According to r2SCAN+rVV10 shifted to the HSE06 gap, TiPu₂Rb₂Se₆ (space group C2/m) has a long-wavelength refractive index of 2.73, a clamped-ion dielectric permittivity ε(∞) of 7.44, a n at 589 nm of 2.33, a long-wavelength refractive-index anisotropy of 0.726, an optical birefringence at 589 nm of 0.202 and an E_onset (direct absorption, α = 1/μm) of 1.26 eV.
At the DFT-r2SCAN level, Mg₂Ge (space group P6̄2m) shows a per-atom electron population of the occupied Ge(4s) states of 1.7, a mean energy of the filled germanium 4s states measured from the Fermi level of -8.66 eV, a per-atom electron population of the occupied Ge(4p) states of 4.5 and a mean energy of the filled germanium 4p states measured from the Fermi level of -2.62 eV.
According to DFT-HSE06, NpPt₃Cs₂S₆ (space group Fmmm) has a calculated E_g (direct) of 2.04 eV.
According to r2SCAN+rVV10, PoCl3F (space group C2/m) has an energy above hull (E_hull) of 71 meV atom⁻¹, an E_coh per atom of 2.67 eV/atom, a crystallographic density D_x of 4.12 g/cm^3 and a ΔE_f with SOC of -1.098 eV/atom.
According to r2SCAN shifted to the HSE06 gap, orthorhombic W₃In₂O₁₂ has a refractive index along the a axis at 589 nm of 1.76, a real part of the refractive index for E ∥ b at 589 nm of 1.77 and a RI at 589 nm (along c) of 1.77.
According to DFT-r2SCAN, Pt₄HfScGe₂ (space group Amm2) has a per-atom electron population of the occupied Sc(3d) states of 1.8, a mean energy of the filled scandium 3d states measured from the Fermi level of -2.81 eV, a per-atom electron population of the occupied Hf(5d) states of 2.9, a mean energy of the filled hafnium 5d states measured from the Fermi level of -3.43 eV, a per-atom electron population of the occupied Pt(5d) states of 8.9 and a mean energy of the filled platinum 5d states measured from the Fermi level of -4.10 eV.
At the DFT-r2SCAN level, Mn₄SiAsP₂ (space group Pmm2) shows a magnetic moment of 0.0 μB/atom.
At the DFT-r2SCAN level, GeNb2O6 (space group R3) shows a per-atom electron population of the occupied Ge(4s) states of 1.7, a normalized first moment of the occupied Ge 4s projected density of states about the VBM of -4.64 eV, a per-atom electron population of the occupied Ge(4p) states of 1.1, a normalized first moment of the occupied Ge 4p projected density of states about the VBM of -2.97 eV, a per-atom electron population of the occupied Nb(4d) states of 2.5 and a normalized first moment of the occupied Nb 4d projected density of states about the VBM of -4.29 eV.
According to DFT-HSE06, C₇H₂AgI₃O₂ (space group P2₁/c) has a calculated E_g (direct) of 3.40 eV, a calculated band gap including spin-orbit coupling of 3.33 eV and a calculated spin-orbit-corrected direct band-gap energy of 3.33 eV.
According to DFT-r2SCAN, Mn2Co3Zn (space group Cmmm) has a saturation magnetization of 1.78 T and a P(E_F) of -26 %.
According to r2SCAN+rVV10, C₂₀H₁₈Br₄Cl₂I₂N₂O₂ (space group P1̄) has a ⟨q_Bader⟩(Cl) of -0.17 e.
According to DFT-r2SCAN, Sc2Au2Sn (space group P4/mbm) has a density of electronic states at ε_F of 0.34 per eV per atom.
According to DFT-r2SCAN, Ba7Pt(BO3)6 (space group R-3) has a ⟨q_Bader⟩(Ba) of 1.63 e, a ⟨q_Bader⟩(Pt) of 1.63 e, a ⟨q_Bader⟩(B) of 2.39 e and a ⟨q_Bader⟩(O) of -1.52 e.
According to DFT-r2SCAN, Pt₆YGe (space group P4/mmm) has an Y 4d contribution to N(E_F) in states per eV per Y atom of 0.086, a Pt 5d contribution to N(E_F) in states per eV per Pt atom of 0.55, a Ge 4s contribution to N(E_F) in states per eV per Ge atom of 0.015 and a Ge 4p contribution to N(E_F) in states per eV per Ge atom of 0.085.
According to DFT-r2SCAN, BiAu₄ (space group Imma) has an imaginary part of the interband dielectric function at 0.5 eV of 91, an imaginary part of the interband dielectric function at 0.75 eV of 64, an imaginary part of the interband dielectric function at 1 eV of 53, an imaginary part of the interband dielectric function at 1.25 eV of 38, an imaginary part of the interband dielectric function at 1.5 eV of 29 and an imaginary part of the interband dielectric function at 2 eV of 22.
According to r2SCAN+rVV10, BiZnK (space group P6₃/mmc) has a modulus of the zinc nuclear quadrupole coupling e²Qq/h of 28.3 MHz, a highest nuclear quadrupole resonance frequency of zinc of 8.48 MHz, a bismuth electric field gradient (V_zz) of -35.2 ×10²¹ V/m², a quadrupole asymmetry parameter for bismuth of 0.00, a modulus of the bismuth nuclear quadrupole coupling e²Qq/h of 359 MHz and a highest nuclear quadrupole resonance frequency of bismuth of 59.9 MHz.